Calculated properties

With r²SCAN ΔSCF on r²SCAN+rVV10 geometries, we obtain for a Zn atom (in C2H5Zn; bonded to C, and to 3 N and Si of the surface) of reacted ZnEt2 (split into C2H5Zn (on N and Si) and C2H5 (on Si)) on bare β-Si3N4(0001) (coverage 0.67 per nm²) (remark: not checked against measurements; the surface is metastable, as it has a lower form; other products may be lower; less sure, as electrons probably drifted into a level that the hole pulls down) a core-level Zn 2p3/2 binding-energy shift (relative to Zn bonded to 2 C in gaseous ZnEt2) of 0.12 eV and a final-state (screening) part of the Zn 2p3/2 shift (relative to Zn bonded to 2 C in gaseous ZnEt2) of -1.18 eV.
With optB88-vdW//rev-vdW-DF2, we obtain for the reaction NH3* → NH2* + H* on Ru(0001) precovered with 1.3 dmbd per nm² (1.59 nm² cell, dmbd: 2,3-dimethylbutadiene) (remark: the same calculation in rev-vdW-DF2 missed its lab check on clean surfaces' barriers; the clean surface's cell may differ in width) a transition-state destabilization relative to the clean surface, both energies referenced to the gas (positive = less stable) of 0.13 eV.
With PBE0-D3(BJ)/SMD//B3LYP-D4, we obtain for Si–N bond cleavage in the silicon nitride cluster model Si(NHSiH₃)₂F-NHSiH₃ by two HF molecules in aqueous solution (3 more waters included explicitly, 1 mol dm⁻³ etchant with its components already associated, proceeds associatively) (remark: this method missed its lab check) a ΔG of the reactant complex vs. separated reactants (25 °C) of 35.4 kJ mol⁻¹, a Gibbs free energy change at 25 °C from the separated reactants to transition state 1 (Si-F bond-forming step) of 52.1 kJ mol⁻¹, a ΔG of the first intermediate (adduct) vs. separated reactants at 25 °C of -1.5 kJ mol⁻¹, a relative free energy at 25 °C of the adduct formed as the second intermediate, with the sum of the isolated reactants set to zero of 3.9 kJ mol⁻¹, a relative free energy of TS2 at 25 °C (Si-N cleavage, separated reactants taken as zero) of 22.9 kJ mol⁻¹ and a free energy of the product complex with respect to the isolated reactants at 25 °C of -50.0 kJ mol⁻¹.
With HISS, we obtain for H_i in a-InGaZnO₄ (quench rate 270 K/ps) (mean value over the sites) (remark: a learned potential made the glass; leaves out levels buried in the valence band, so may be too shallow) an ε_occ(H) − E_CBM, q = -1 of -2.82 eV.
Calculations on Si(OH)₃-SiH₃ + OH⁻ + N(CH₃)₄⁺ (aqueous Si–Si cleavage, Si cluster model) (3 more waters included explicitly, 1 mol dm⁻³ etchant with its components already associated, proceeds associatively) with r²SCAN-D4/SMD//B3LYP-D4 (remark: this method missed its lab check; the change with temperature is unreliable) yield a decadic logarithm of the Eyring–Polanyi rate per bond in s⁻¹ at 80 °C with the pre-formed etchant complex at 1 mol dm⁻³ of 4.6.
With hybrid DFT (HSE06), we obtain for a substitutional palladium dopant (Pd_Si) in diamond cubic elemental silicon (space group Fd-3m, #227) (charge +1, spin 1/2, about C3v symmetry, nucleus: Si with 4 Si at 2.35 to 2.36 Å, 3.76 Å from the atom with the most spin, mean of 3 alike) (remark: the isotropic part lacks core polarization) an isotropic part of the ²⁹Si hyperfine tensor of -19.9 MHz and an anisotropic ²⁹Si hyperfine constant b (A∥ = a + 2b) of -4.47 MHz.
With r²SCAN+rVV10, we obtain for Ru single atom + V_S(top) in free-standing 1T-TiS₂ monolayer (at its adsorption site for approach from above) a q_Bader(Ru) of 0.07 e, a Hirshfeld spin moment of Ru of 0.50 μB, a net magnetic moment (spin) of 2 μB, a shortest Ru-Ti distance of 2.20 Å and a shortest Ru-S distance of 2.27 Å.
Calculations on an isolated system of one neutral scandium atom and one neutral zirconium atom (lowest state found, head-on (180° c.m. scattering), c.m. energies) with scalar-relativistic PBE0 (remark: not checked against measurements) yield a minimum internuclear distance at a collision energy of 1 eV of 1.798 Å, a minimum internuclear distance at a collision energy of 3 eV of 1.699 Å, a minimum internuclear distance at a collision energy of 10 eV of 1.527 Å, a minimum internuclear distance at a collision energy of 30 eV of 1.313 Å, a minimum internuclear distance at a collision energy of 100 eV of 1.046 Å and a minimum internuclear distance at a collision energy of 300 eV of 0.810 Å.
Calculations on O2 adsorbed on TiN(111), with a full layer of O in the places of the next N, and H on one O in three (coverage 1.08 per nm², reacted: O2H (with H from the surface, on Ti)) with RPBE (remark: not checked against measurements; an idealized termination; other products may be lower) yield an E_ads for reactive adsorption from the gas phase (negative if exothermic) of -2.33 eV.
With hybrid DFT (HSE06), we obtain for a titanium-for-lanthanum substitution (Ti_La) in hexagonal lanthanum(III) oxide (lowest-energy configuration for each charge state) (remark: not checked against measurements) a relaxation volume (charge state +2, electron reservoir at the VBM) of 2.1 Å3 and an Ω_rel for q = +2 with EF at the conduction-band minimum of 3.8 Å3.
Calculations on rock-salt MgO with 2 Be for Mg in 16 formula units (one quasi-random cell, (111) film clamped to the lattice of VN, space group P1) with r²SCAN+rVV10 (remark: not checked against measurements) yield a fraction of O character at the top of the valence band of 0.97, an O contribution to the conduction band minimum of 0.50, a Mg contribution to the conduction band minimum of 0.38 and a Be contribution to the conduction band minimum of 0.12.
Calculations on a Zn atom (bonded to 4 O; 3.53 Å from the defect) at an O vacancy holding two H (charge +2; as one H on metal and a hydroxyl; the missing O was bonded to 1 In and 2 Zn; nearest metals Zn at 1.9 Å, In at 2.2 Å, Zn at 2.4 Å, In at 3.1 Å and Zn at 3.6 Å) in a-InGaZnO (In:Ga:Zn = 2:1:3) with DFT (r2SCAN) (remark: such values missed their lab check; a learned potential made the glass) yield a nuclear quadrupole coupling constant C_Q of ⁶⁷Zn of 21.7 MHz and an EFG asymmetry parameter η of 0.51.
Calculations on an isolated system of one neutral magnesium atom and one neutral tellurium atom (lowest-energy state found, separate α and β spatial orbitals) with scalar-relativistic r²SCAN yield an expectation value of the S² operator with the atoms 0.6 Å apart of 0.25, an expectation value of the S² operator with the atoms 0.7 Å apart of 0.00, an expectation value of the S² operator with the atoms 0.8 Å apart of 0.00, an expectation value of the S² operator with the atoms 0.9 Å apart of 0.00, an expectation value of the S² operator with the atoms 1 Å apart of 0.00 and an expectation value of the S² operator with the atoms 1.1 Å apart of 0.00.
Calculations on the ligand transfer F* + Hhfac → hfac* + HF, which hands hfac to a top Ga atom (originally bonded to 3 F and 2 O) on fluorinated β-Ga₂O₃(010) with 11.6 F/nm² (1.37 nm² supercell) with r²SCAN+rVV10 (remark: the surface is metastable, as it has a lower form) yield a r(O-Ga) at the TS, bond formed of 1.95 Å, a r(H-F) at the TS, bond formed of 1.03 Å, a r(H-O) at the TS, bond broken of 1.38 Å and a lower-bound estimate of the imaginary harmonic frequency at the transition state of 107 cm⁻¹.
Calculations on the 12 O atoms (those within 4 Å of the defect) at interstitial H (charge -1; as H on metal; nearest metals In at 1.8 Å, Zn at 1.8 Å, In at 2.8 Å, Zn at 2.8 Å and Zn at 3.0 Å) in a-InGaZnO (In:Ga:Zn = 3:1:2) with DFT (r2SCAN) (remark: not checked against measurements; a learned potential made the glass; usually not the lowest form at this charge; includes a lasting rearrangement of the glass; without the cell's charged background, about 0.2 eV higher per unit of positive charge) yield an average initial-state O 1s BE shift vs. the same atoms in the defect-free cell of 0.00 eV.
Calculations on wurtzite GaN with Gd on 16.7% of the cation sites ((0001) film at -2% biaxial strain, one quasi-random Ga40Gd8N48 cell, single domain) with DFT (r2SCAN) (remark: not checked against measurements) yield a 33 component of the piezoelectric stress tensor e of 0.70 C/m2, a 31 component of the piezoelectric stress tensor e of -0.63 C/m2, a 15 component of the piezoelectric stress tensor e of -0.46 C/m2 and a substrate-clamped piezoelectric coefficient (e31,f) of -0.89 C/m2.
With rev-vdW-DF2, we obtain for the step in which adsorbed TiBr₄ and adsorbed AlH₃ react to give adsorbed AlH₃Br and adsorbed TiBr₃ on Al-terminated Al₃Ti(110) (remark: this method puts whole depositions too far uphill; the program warned about an electronic state) a ΔrE for separately adsorbed species of 0.09 eV.
With LAK, we obtain for La1 Mg2 Ni1 (space group Cmcm, #63) (relaxed using the r2SCAN functional, a the shortest axis and b the longest) a resistivity–mean free path product for transport along a, constant-λ approximation of 13.2 ×10⁻¹⁶ Ω m², a product of bulk resistivity and electron mean free path for current along b, with constant mean free path of 37.8 ×10⁻¹⁶ Ω m², a product of bulk resistivity and electron mean free path for current along c, with constant mean free path of 22.9 ×10⁻¹⁶ Ω m² and a ρ·λ (constant-MFP model, with ρ taken as 3/Tr σ) of 20.6 ×10⁻¹⁶ Ω m².
With HSE06 on r²SCAN geometries, we obtain for an O atom (of a hydroxyl; neighbours Zn at 1.96 Å (which has 3 O), In at 2.08 Å (6 O); H at 0.970 Å; 0.97 Å from the defect) at an O vacancy holding two H (charge +2; as one H on metal and a hydroxyl; the missing O was bonded to 3 In and 1 Zn; nearest metals In at 2.0 Å, Zn at 2.1 Å, In at 2.3 Å, In at 2.7 Å and Ga at 3.1 Å) in a-InGaZnO (In:Ga:Zn = 4:2:3) (remark: such values missed their lab check; a learned potential made the glass) a NQCC C_Q for ¹⁷O of -6.71 MHz and an EFG asymmetry parameter η of 0.66.
With r²SCAN ΔSCF on r²SCAN+rVV10 geometries, we obtain for an N atom (in C6H19N3Sb; bonded to 2 C and Sb) of reacted Sb(NMe2)3 (turned into C6H19N3Sb (with H from the slab, on O)) on hydroxylated α-cristobalite SiO₂(101) (single silanols, 4.9 OH/nm²) (θ = 0.61 nm⁻²) (remark: not checked against measurements; other products may be lower; less sure, as electrons probably drifted into a level that the hole pulls down) a core-level N 1s binding-energy shift (relative to N bonded to 2 C and Sb in gaseous Sb(NMe2)3) of -0.02 eV and a final-state (screening) part of the N 1s shift (relative to N bonded to 2 C and Sb in gaseous Sb(NMe2)3) of -0.62 eV.
Calculations on the reaction InCH3(g) → InCH3* (adsorption of a growth species) on H-precovered GaN(0001) (three out of four top-layer atoms carry H, 1.05 nm² simulation cell) with RPBE//r²SCAN+rVV10 (remark: not checked against measurements) yield an adsorption energy Ead (more negative means stronger binding) of -1.37 eV.
Calculations on a 6-atom Cu cluster on bare bixbyite In2O3(111) (most stable configuration found, no reaction with the surface) with rev-vdW-DF2 (remark: the same calculation in r2SCAN+rVV10 missed its lab check; rests on an intact structure that is metastable against reacting with the surface) yield a splitting energy into 4-atom + 2-atom adsorbed clusters of 0.73 eV.
With RPBE//rev-vdW-DF2, we obtain for N₂O* dissociation to N₂* + O* at the (111) surface of iridium (remark: the reactant is unbound in this method, so this means little) a transition-state energy relative to the adsorbed reactant of 0.04 eV.
With LAK on r²SCAN geometries, we obtain for a Zn atom (neighbours O at 1.93, 1.95, 1.98 and 2.16 Å; nearest metal Ga at 2.76 Å; 4.8 Å from the defect) at an O vacancy (charge +1; the missing O was bonded to 2 Ga and 2 Zn; nearest metals Ga at 1.8 Å, Zn at 2.2 Å, Zn at 2.4 Å, Ga at 3.0 Å and Zn at 3.1 Å) in amorphous In-Ga-Zn oxide (In:Ga:Zn = 1:3:6) (remark: a learned potential made the glass; it may ionize in a larger cell; this form is never the stable one in HSE06) a site-projected s spin magnetisation (PAW sphere) of 0.007 electrons, a p-orbital spin population in the atom's PAW sphere of 0.005 electrons and a d spin density integrated over the atom's PAW sphere of 0.003 electrons.